interstitial C at the (114)[1-10] symmetric tilt grain boundary in C11b WSi2, one solute atom per 0.82 nm² | GGA-PBEsol (remark: not checked against measurements) | segregation energy at the most stable site, relative to an interstitial site in bulk WSi$_2$ (negative = favourable) -2.81 eV